Computed values

an M-phase (P21/c) Hf<sub>0.5</sub>Zr<sub>0.5</sub>O<sub>2</sub> (-101) film with 8 layers of metal ions and vacuum on both sides (Hf and Zr in alternate planes, with 3 × (O added as a peroxide) on each face per 35 Å² cell) was studied in r2SCAN+rVV10 (remark: not checked against measurements), where its interlayer relaxation between cation layers 1 and 2 relative to the bulk (numbered from the surface, averaged over both faces) equals 4.0 %, its interlayer relaxation between cation layers 2 and 3 relative to the bulk (numbered from the surface, averaged over both faces) equals 0.9 %, its interlayer relaxation between cation layers 3 and 4 relative to the bulk (numbered from the surface, averaged over both faces) equals 0.2 % and its interlayer relaxation between cation layers 4 and 5 relative to the bulk (numbered from the surface, averaged over both faces) equals 0.4 %.

Within r2SCAN+rVV10, a free-standing (101) slab of nonpolar orthorhombic (Pbcn) ZrO<sub>2</sub> with 12 cation layers (indexed on a 5.0 × 5.6 × 5.2 Å cell, bare) (remark: this method missed its lab check; the Pbcn crystal isn't quite a minimum; the film left that phase as it relaxed, and what it became depends on the search) is found to have an interlayer relaxation between cation layers 1 and 2 relative to the bulk (numbered from the surface, averaged over both faces) of -46.5 %, an interlayer relaxation between cation layers 2 and 3 relative to the bulk (numbered from the surface, averaged over both faces) of 43.3 %, an interlayer relaxation between cation layers 3 and 4 relative to the bulk (numbered from the surface, averaged over both faces) of -38.8 %, an interlayer relaxation between cation layers 4 and 5 relative to the bulk (numbered from the surface, averaged over both faces) of 38.0 %, an interlayer relaxation between cation layers 5 and 6 relative to the bulk (numbered from the surface, averaged over both faces) of -36.5 % and an interlayer relaxation between cation layers 6 and 7 relative to the bulk (numbered from the surface, averaged over both faces) of 37.0 %.

Within r2SCAN+rVV10, a free-standing (011) film of 6 cation layers cut from monoclinic (P21/c) HfO2 (bare) (remark: this method missed its lab check) is found to have an interlayer relaxation between cation layers 1 and 2 relative to the bulk (numbered from the surface, averaged over both faces) of -18.5 %, an interlayer relaxation between cation layers 2 and 3 relative to the bulk (numbered from the surface, averaged over both faces) of 7.2 % and an interlayer relaxation between cation layers 3 and 4 relative to the bulk (numbered from the surface, averaged over both faces) of -5.8 %.